formula  symmetry  case  theory  result
Sr2LaSb3O11  Pn-3  -  DFT-r2SCAN  heat of formation -2.3 eV per atom
Mn₂Ni₃Ga  #194  (213̄0) facet  DFT-r2SCAN  E_surf 2.0 J/m2
RbHf4N5  R-3m  -  r2SCAN+rVV10  average volume per atom 13 Å³ per atom
CaLaCo₂Al₄  #11  (001) facet  RPBE  ΔE_ads of undissociated N₂ at the RPBE level -0.70 eV